DFT results

Q: What does r²SCAN with the gap of VASP's r²SCAN+rVV10, with independent particles give for rhombohedral Bi2Te3 [R-3m] (gap: own, wavelength: 193, period: 100, width: 30, height: 150)?
A: The n (film, λ = 193 nm) is 1.34 and the imaginary part of the film's refractive index at 193 nm is 0.92.

Q: What does r²SCAN+rVV10, with independent particles give for LiSnP [P6₃mc] (gap: own, wavelength: 193, period: 100, width: 30, height: 150)?
A: The n (film, λ = 193 nm) is 1.03 and the imaginary part of the film's refractive index at 193 nm is 2.44.

Task: estimate the PBEsol, with independent particles result for La₄SnBi₂ [I4̄2d] (gap: HSE06, wavelength: 193, period: 100, width: 30, height: 150).
Answer: n (film, λ = 193 nm) 0.92 and imaginary part of the film's refractive index at 193 nm 2.24